Computed values

hydroxylated α-cristobalite SiO₂(101) (single silanols, 4.9 OH/nm²), gain peak (mostly the O-H stretch of weakly hydrogen-bonded OH bonded to Si; the higher in wavenumber of 2 such) in the infrared difference spectrum (after less before, reacting groups only, field normal to the surface, 20 cm-1 line width) of the step O-MoCl4* + SiH4 → O-MoHCl3* + SiH3Cl (earlier: MoCl5 binds at O-H and loses Cl as HCl), supercell cross-section 1.6 nm²; r2SCAN+rVV10 (remark: not checked against measurements; noisy force constants; the product may have lower forms); gain in integrated IR intensity per cell, taken as that of one line of matching height 110 km/mol
Si(110) with adsorbed H covering the rest of the surface, gain peak (mostly the Si-H stretch of SiH bonded to three Si) in the infrared difference spectrum (after less before, reacting groups only, field normal to the surface, 20 cm-1 line width) of the step SiH3CH3(g) → SiH3* + CH3* (at two bonded surface atoms (bare Si and bare Si)), supercell cross-section 1.3 nm²; r2SCAN+rVV10 (remark: not checked against measurements; the product may have lower forms); gain in integrated IR intensity per cell, taken as that of one line of matching height 5.2 km/mol